Simulation summary

## monoclinic O2Zr (P21/c), palladium-for-zirconium substitution, net spin 1 μB at charge -1 and 0 μB at charge -2, in a metastable form at charge -1
DFT-HSE06 results
E(-1/-2) - E_VBM: 1.84 eV
E_CBM - E(-1/-2): 3.45 eV

## Si-I, selenium substitutional complexed with a bismuth substitutional, in its lowest form at each charge
DFT-r2SCAN results
E(+1/0) - E_VBM: 0.64 eV
shift per unit pressure of the (+1/0) defect level measured from the valence band edge, ET − EV: -6 meV/GPa
d[EC − ε(+1/0)]/dP: -12 meV/GPa

## beta-N4Si3, carbon-for-silicon substitution complexed with a boron-for-silicon substitution, net spin 1 μB at charge 0 and 0 μB at charge -1, in a metastable form at charge -1
HISS results
remark: the pair isn't bound at some charges; this method missed its lab check
E(0/-1) - E_VBM: 2.20 eV
E_CBM - E(0/-1): 4.43 eV

## Ta substituting for S in free-standing monolayer 2H-MoS2
DFT-HSE06 results
remark: such values missed their lab check
E(+1/0) - E_VBM: 1.27 eV
E_CBM - E(+1/0): 0.95 eV
absolute (+1/0) transition level (vacuum level = 0): -5.10 eV
E(0/-1) - E_VBM: 2.31 eV
E_CBM - E(0/-1): -0.09 eV
absolute (0/-1) transition level (vacuum level = 0): -4.07 eV

## alpha-Bi2Te3, silicon interstitial
DD-RSH-CAM results
remark: a lower state may be missing; spin-orbit coupling matters here, and is left out; a charge may not be stable; this method missed its lab check
E(+4/+2) - E_VBM: 0.20 eV
E_CBM - E(+4/+2): 0.50 eV

## 4H-CSi (P63mc), iron-for-silicon substitution, on the hexagonal site of Si, net spin 3 μB at charge +1 and 4 μB at charge 0
DFT-r2SCAN results
remark: the spin is unsure; this method missed its lab check
E(+1/0) - E_VBM: 0.41 eV
E_CBM - E(+1/0): 2.20 eV

## Mg substituting for Se in free-standing monolayer 2H-WSe2
dielectric-dependent range-separated hybrid r2SCAN results
remark: such values missed their lab check
E(+1/0) - E_VBM: 0.72 eV
E_CBM - E(+1/0): 1.86 eV
absolute (+1/0) transition level (vacuum level = 0): -5.05 eV
E(0/-1) - E_VBM: 1.95 eV
E_CBM - E(0/-1): 0.63 eV
absolute (0/-1) transition level (vacuum level = 0): -3.82 eV

## β-Ga2O3 (C2/m), Ca on Ga's site next to interstitial Ga, in its lowest form at each charge
DD-r2SCAN results
remark: not checked against measurements
E(+2/0) - E_VBM: 4.89 eV
shift per unit pressure of the (+2/0) defect level measured from the valence band edge, ET − EV: 41 meV/GPa
d[EC − ε(+2/0)]/dP: 4 meV/GPa

## ZB InP, sodium-for-indium substitution, net spin 1 μB at charge -1 and 0 μB at charge -2
DFT-HSE06 results
E(-1/-2) - E_VBM: 0.52 eV
E_CBM - E(-1/-2): 0.83 eV

## AlGaSb2 (P-4m2), magnesium-for-aluminum substitution, an ordered alloy
r2SCAN+rVV10 with HSE06 band edges + a hydrogenic model with r2SCAN's band mass results
remark: spin-orbit coupling matters here, and is left out; this method missed its lab check
E(0/-1) - E_VBM: 0.02 eV
E_CBM - E(0/-1): 1.07 eV

## Si2N2O (Cmc21), Sb on Si's site, net spin 0 μB at charge +1 and 1 μB at charge 0
HISS results
remark: this method missed its lab check
E(+1/0) - E_VBM: 3.83 eV
E_CBM - E(+1/0): 3.60 eV

## Al7N8Sc (Cm), bismuth-for-aluminum substitution, an ordered alloy, on the 2a site with 4 N neighbours at a mean 1.91 Å
G₀W₀@r2SCAN + r2SCAN relaxation energies results
remark: spin-orbit coupling matters here, and is left out; the host's gap may be too narrow; not converged with the cell's size; not checked against measurements
E(+2/+1) - E_VBM: 1.88 eV
E(+1/0) - E_VBM: 2.46 eV
E(0/-1) - E_VBM: 4.58 eV
E(-1/-2) - E_VBM: 4.80 eV

## interstitial Sr in a-Si:H with 10 at.% H, mean over cells' lowest sites
HSE06 on r2SCAN geometries results
remark: not checked against measurements; a learned potential made the glass; a charge between them is left out, as it didn't stay on the guest
E(+2/0) - E_VBM: 0.76 eV

## rutile O2Ti (P42/mnm), magnesium-for-titanium substitution
r2SCAN with HSE06 band edges results
remark: the host's gap is unsure; the carriers probably lie mostly on the host's atoms
E(0/-2) - E_VBM: 0.29 eV

## wurtzite AlN, vacancy on the nitrogen sublattice complexed with a boron-for-aluminum substitution, net spin 0 μB at charge +1 and 1 μB at charge 0
HISS results
remark: this method missed its lab check
E(+1/0) - E_VBM: 5.22 eV
E_CBM - E(+1/0): 1.39 eV

## C (Fd-3m), As on C's site next to interstitial C, in its lowest form at each charge
DFT-HSE06 results
E(0/-1) - E_VBM: 4.25 eV
shift per unit pressure of the (0/-1) defect level measured from the valence band edge, ET − EV: 2 meV/GPa
d[EC − ε(0/-1)]/dP: 4 meV/GPa